Simulation summary

Compound & Space group & Case & Method & Remark & Result \\
\hline
step in which adsorbed Cu(dmap)2 gives adsorbed Cu(CH3N(CH3)CH2C(CH3)O)(dmap) and adsorbed H on Al-terminated θ-CuAl2(001) precovered by 2.7 CH3CH(CH2)CH3 per square nanometre & - & 1.83 nm² cell, dmap: 1-dimethylamino-2-propoxide & RPBE//rev-vdW-DF2 & the surface itself rearranges; the layer rearranges into a higher form than its reference, and a lower one may exist; the search may have missed a lower arrangement of the layer & activation energy from the adsorbed reactant 1.36 eV \\
rock salt magnesium oxide & - & substitutional lithium impurity at the magnesium site next to a substitutional fluorine impurity at the oxygen site (LiMg–FO), charge 0, atom: O with 1 Li at 2.00 Å and 5 Mg at 2.04 to 2.08 Å, 2.0 Å from the defect & r2SCAN & - & net Bader charge on O in the ground state -1.66 e; change in O Bader charge relative to the perfect crystal 0.01 e \\
hafnium silicate (HfSiO4) & I41/amd, tetragonal & substitutional titanium impurity at the hafnium site next to a substitutional aluminum impurity at the silicon site (TiHf–AlSi), charge 0, spin 1/2, about Cs symmetry, nucleus: O with 1 Si at 1.63 Å and 2 Hf at 2.11 to 2.29 Å, 2.85 Å from the atom with the most spin, mean of 2 alike & r2SCAN on HSE06 geometries & - & atomic spin population (Voronoi partitioning) 0.025 electrons \\
tetragonal polymorph of ZrO2 (P42/nmc) with 6.25% of its cation sites taken by Y and 3.12% by Mo & - & stress-free, one quasi-random Zr29Y2MoO64 cell & r2SCAN+rVV10 & - & Y effective coordination number 7.7; average first-shell bond length of Y 2.309 Å; Zr effective coordination number 6.7; average first-shell bond length of Zr 2.156 Å; Mo effective coordination number 4.0; average first-shell bond length of Mo 1.800 Å \\
amorphous oxide of In and Zn in the atomic ratio 1:2 & - & O atom (bonded to 1 In and 3 Zn; 3.56 Å from the defect) at an O vacancy (charge 0; the missing O was bonded to 2 In and 2 Zn; nearest metals In at 1.7 Å, Zn at 2.1 Å, Zn at 2.4 Å, In at 2.6 Å and Zn at 3.2 Å) & LAK on r2SCAN geometries & such values missed their lab check; a learned potential made the glass; it may ionize in a larger cell & ¹⁷O quadrupolar coupling constant C_Q -2.03 MHz \\
the reaction Al(CH3CH(CH2)CH3)2* + TiI4* → Al(CH3CH(CH2)CH3)2I* + TiI3* on Al-terminated Al3Ti(110) & - & - & rev-vdW-DF2 & - & transition-state Ti–I bond length for the bond being broken 3.56 Å; aluminum-iodine distance in the activated complex (bond being formed) 2.90 Å; modulus of the imaginary harmonic frequency of the transition structure on a rigid slab 26 cm⁻¹; Bader charge on the adsorbate in the transition state (net) -1.40 e; ΔZPE‡ (forward) -0.01 eV \\
p(2×2)-reconstructed clean Si(100) with buckled dimers & - & one impact of a neutral 50 eV Ar atom, incident along the normal, on a line that passes 1.31 Å from Si 0.7 Å below the top and 0.90 Å from Si 1.4 Å below the top, slab at 0 K & r2SCAN molecular dynamics & not checked against measurements; the slab is thin for this impact; one trajectory, not a mean & outgoing kinetic energy of the scattered argon projectile 1.96 eV; kinetic energy of reflected argon normalised to its impact energy (E/E_0) 3.9 %; polar emission angle of reflected argon, measured from the target normal 16 °; Ar scattering angle on reflection (0 = undeflected) 164 ° \\
amorphous In-Zn oxide (In:Zn = 5:1) & - & O atom (bonded to 2 In and 2 Zn at 2.09 to 2.17 Å), defect-free, quenched sample 3 & r2SCAN & such values missed their lab check; a learned potential made the glass & ¹⁷O quadrupolar coupling constant C_Q 3.07 MHz; asymmetry parameter of the nuclear quadrupole interaction 0.79 \\
a shorted capacitor of wurtzite Al0.67Sc0.33N (0001) between Ti-ended TiN(111) electrodes & - & 8 cation planes thick, ordered alloy with zigzag chains of the rarer cation, rock-salt TiN strained to fit the film, abrupt single-domain model, with 1/3 H added for each outermost cation at its top interface, polarized toward the top interface, planes counted from the interface that the polarization points away from & r2SCAN+rVV10 & not checked against measurements; the electrode is strained by up to 5.6% & mean QTAIM charge of the cations in cation plane 1 2.15 e; mean QTAIM charge of the cations in cation plane 2 2.23 e; mean QTAIM charge of the cations in cation plane 3 2.23 e; mean QTAIM charge of the cations in cation plane 4 2.23 e; mean QTAIM charge of the cations in cation plane 5 2.23 e; mean QTAIM charge of the cations in cation plane 6 2.23 e \\
monoclinic ZrO2 & P21/c & F on O's site next to Ti on Zr's site, charge 0, spin 1/2, on the O site with 3 Zr at a mean 2.09 Å, about C1 symmetry, nucleus: F with 1 Ti at 2.14 Å and 2 Zr at 2.18 to 2.28 Å, part of the defect, 2.14 Å from the atom with the most spin & r2SCAN on HSE06 geometries & - & atomic spin population (Voronoi partitioning) 0.015 electrons \\
wurtzite aluminum nitride & P63mc, hexagonal & substitutional yttrium impurity at the aluminum site next to a substitutional titanium impurity at the aluminum site (YAl–TiAl), charge 0, spin 1/2, about Cs symmetry, nucleus: N with 3 Al at 1.90 to 1.92 Å, 1 Ti at 2.05 Å and 1 Y at 2.90 Å, 2.05 Å from the atom with the most spin & r2SCAN on HSE06 geometries & - & C_Q(¹⁴N) -0.62 MHz; atomic spin population (Voronoi partitioning) 0.037 electrons \\
SiBrCl2 adsorbed on Si-terminated ZrSi2(021) (axes c < a < b) & - & - & optB88-vdW//rev-vdW-DF2 & the same calculation in rev-vdW-DF2 missed its lab check & energy of formation from HCl(g), SiH4(g), HBr(g) and H2(g) -3.65 eV \\
amorphous oxide of In and Zn in the atomic ratio 1:1 & - & O atom (bonded to 4 Zn; 3.35 Å from the defect) at interstitial H (charge -1; as a hydroxyl; nearest metals Zn at 2.5 Å, Zn at 2.6 Å, Zn at 2.7 Å, In at 2.9 Å and Zn at 3.2 Å) & HSE06 on r2SCAN geometries & such values missed their lab check; a learned potential made the glass; it may ionize in a larger cell; metals trap two of the electrons, and in HSE06 such forms are almost never as stable as charge +1 & ¹⁷O quadrupolar coupling constant C_Q 3.06 MHz \\
initially bare tetragonal SrTiO3(001), SrO-ended, after replacing 14.9 O per nm² by S & - & reaction O(surface) + H2S(g) → S(surface) + H2O(g), 1.21 nm² cell & HSE06//r2SCAN+rVV10 & not checked against measurements; a rebuilt layer, which a real surface needn't reach; the slab may be too thin & integral reaction energy at this coverage, averaged from zero coverage 0.24 eV; interval-averaged reaction energy (coverage from 9.9/nm² to the current coverage) 0.56 eV \\
amorphous oxide of Ga and Zn in the atomic ratio 2:1 & - & O atom (bonded to 3 Ga at 1.84 to 1.89 Å) (the higher in coupling of 2 such), defect-free, quenched sample 3 & r2SCAN & such values missed their lab check; a learned potential made the glass & ¹⁷O quadrupolar coupling constant C_Q 5.85 MHz; asymmetry parameter of the nuclear quadrupole interaction 0.11 \\
clean Co(0001) & - & reaction AlCl3 → AlCl2* + Cl* (dissociative adsorption), 0.84 nm² cell & r2SCAN+rVV10 & - & ΔZPE_ads before reaction -0.01 eV \\
ordered Hf0.5Zr0.5O2 & Pc, monoclinic & substitutional titanium impurity at the hafnium site next to a substitutional nitrogen impurity at the oxygen site (TiHf–NO), an ordered alloy, in its lowest form at each charge & r2SCAN & not checked against measurements & lowest principal value of the force dipole tensor at defect charge q = -1, Fermi level at the top of the valence band (positive when it dilates the crystal) -4.2 eV; P_2 (principal elastic dipole components ordered P_1 ≤ P_2 ≤ P_3, positive = expansive), q = -1, E_F = E_VBM -1.8 eV; largest principal value of the elastic dipole tensor in charge state -1 with the Fermi level at the VBM (positive for lattice expansion) 1.5 eV \\
isolated CO molecule on an unsupported 1H-MoS2 monolayer containing a one-ring hole (three Mo columns and three S columns removed) & - & - & rev-vdW-DF2 on r2SCAN+rVV10 geometries & r2SCAN+rVV10 missed its lab check on the few such cases measured; the empty sheet may be in a higher spin state; one such state, which may not be the lowest & energy relative to the free gas when chemisorbed -1.66 eV \\
unsupported 6-cation-layer HfO2 (111) slab cleaved from the monoclinic P21/c phase & - & bare, doped with 1 Ti for Hf per 49 Å² cell, dopants in the outermost cation layer & r2SCAN+rVV10 & not checked against measurements & average bond-vector distortion on doping, cation layer 1 counted from the dopant side 0.19 Å; average bond-vector distortion on doping, cation layer 2 counted from the dopant side 0.04 Å; average bond-vector distortion on doping, cation layer 3 counted from the dopant side 0.01 Å; average bond-vector distortion on doping, cation layer 4 counted from the dopant side 0.01 Å; average bond-vector distortion on doping, cation layer 5 counted from the dopant side 0.00 Å; average bond-vector distortion on doping, cation layer 6 counted from the dopant side 0.00 Å \\
an O vacancy near the interface of SiO2 on the polar faces of 4H-SiC (model 3) & - & 4.4 Å into the amorphous SiO2 from interface 2, the C face, (000-1), of 4H-SiC against SiO2, at a site bonded to 2 Si & HSE06 & one site in one model; one charge is only metastable; this method missed its lab check; includes rebonding & E_vert(+1 → 0) − E_V in 4H-SiC 3.53 eV; E_rel (q: +1 → 0, after the vertical transition) 5.00 eV; configuration-coordinate difference ΔQ between the +1 and 0 charge states 8.3 amu^½ Å \\
hexagonal lanthanum oxide & - & oxygen monovacancy next to a substitutional hafnium impurity at the lanthanum site (VO–HfLa), in its lowest form at each charge & r2SCAN & not checked against measurements & relaxation volume at charge +1, Fermi level at the top of the valence band -3.4 Å^3; Ω_rel for q = +1 with E_F at the conduction-band minimum -3.1 Å^3; gradient of formation energy against tensile biaxial strain, (001) plane, charge +1, p-type limit (E_F at VBM) 103 meV/%; lowest slope of formation energy vs. tensile strain among defect orientations, uniaxial stress along [100], charge +1, Fermi level at the valence band maximum -6 meV/%; maximum strain derivative of the defect formation energy over orientations, uniaxial tension along [100], charge state +1, Fermi level at the VBM 56 meV/% \\
β-Si3N4(0001) with a NH2 coverage of 6.0 nm⁻² and a NH coverage of 6.0 nm⁻² & - & etch step (*N)2SiF2 + HCl(g) → (*N)SiClF2 + *NH (HCl breaking the Si-N back bond; once the site has reacted with 1 HF; the site also has a dative bond to *NH2), 1.50 nm² cell & RPBE//r2SCAN+rVV10 & not checked against measurements; other bonds change too & minimum ΔE_rxn over the sites sampled (separated reactants → product) -0.95 eV \\
quartz-type germanium dioxide & - & substitutional manganese impurity at the germanium site (MnGe) & r2SCAN with HSE06 band edges & less sure for a partly filled d or f shell; the carriers may be the host's own; a charge may not be stable; the host's gap may be too narrow; this method missed its lab check & (2+/+) defect level above the top of the valence band 0.45 eV; (2+/+) defect level below the bottom of the conduction band 5.04 eV \\
AlF3 surface species on a NiAl(100) slab with aluminum termination & - & - & rev-vdW-DF2 & - & nearest-neighbor distance from adsorbate Al to surface Al 2.79 Å; shortest F–Al bond length between adsorbate and surface 1.84 Å; longest Al-F bond length in the adsorbate 1.87 Å \\